Simulation summary

* Pd7Sb (Fm-3m): r2SCAN electronic DOS in a window of about ±0.2 eV centered on the Fermi energy 1.151 states/eV per atom
* NbRuCo2 (P4/mmm): LDA electronic DOS in a window of about ±0.2 eV centered on the Fermi energy 1.020 states/eV per atom, mean magnitude of the group velocity on the Fermi surface 3.392 10⁵ m/s
* Hg2CuTi-type Ti2CoGe: WC electronic DOS in a window of about ±0.2 eV centered on the Fermi energy 0.411 states/eV per atom, mean magnitude of the group velocity on the Fermi surface 1.450 10⁵ m/s, spin polarization near EF 16.77 %, maximum site-projected spin moment 1.111 Bohr magnetons
* tungsten telluride (C2/m): LDA electronic DOS in a window of about ±0.2 eV centered on the Fermi energy 0.228 states/eV per atom